| formula | system | method | remark | ¹⁷O quadrupole coupling constant (C_Q) [MHz] |
|---|---|---|---|---|
| amorphous InGaZnO4 with a low mass density of 5.53 g cm⁻³ | O atom (bonded to 3 In and 1 Zn; 2.50 Å from the defect) at an O vacancy (charge +2; the missing O was bonded to 3 In; nearest metals In at 2.3 Å, In at 2.4 Å, In at 3.0 Å, Ga at 3.5 Å and In at 3.6 Å) | LAK on r2SCAN geometries | such values missed their lab check; a learned potential made the glass; includes a lasting rearrangement of the glass; the sign means little, as η is near 1 | 1.68 |